Calculated properties

An O atom (bonded to N) of intact adsorbed Co(CO)3(NO) on adsorbate-free Rh (111) facet (coverage 1.01 × 10¹⁴ cm⁻²) was studied in r2SCAN+rVV10 (remark: at best metastable, as a reacted form is lower), where its O-N bond distance equals 1.14 Å and its vertical position with respect to the top non-H surface atom prior to adsorption equals 5.0 Å.

A surface O atom (bonded to N of the adsorbate; 2.7 Å above the adsorbate-free surface's top heavy atom) beside reacted NF3 (split into NO (with O from the slab, on La and O) and 3 × F (on La)) on adsorbate-free hexagonal La2O3(0001) (coverage 0.83 × 10¹⁴ cm⁻²) was studied in r2SCAN+rVV10 (remark: other products may be lower), where its O–N(ads) bond length equals 1.18 Å.

Within r2SCAN+rVV10, an O atom (bonded to N of the surface) of reacted O2 (split into O (on Si) and H2NO (with NH2 from the slab, with no bond to the surface)) on β-Si3N4(10-10) with 4.5 NH2 and 4.5 NH per nm² (coverage 0.76 per nm²) (remark: other products may be lower) is found to have an adsorbate–surface O–N bond length of 1.24 Å and a vertical position with respect to the top non-H surface atom prior to adsorption of 0.5 Å.